| formula | symmetry | functional | σ_abs/V for a small spherical nanoparticle in water at λ = 400–700 nm [μm²/μm³] | σ_abs/V for a small spherical nanoparticle in water at λ = 700–1350 nm [μm²/μm³] |
|---|---|---|---|---|
| Au3Sb | Pnma | DFT-r2SCAN | 14 | 2.8 |
| Mg2Ni3Sb | R-3m | DFT-r2SCAN | 19 | 5.1 |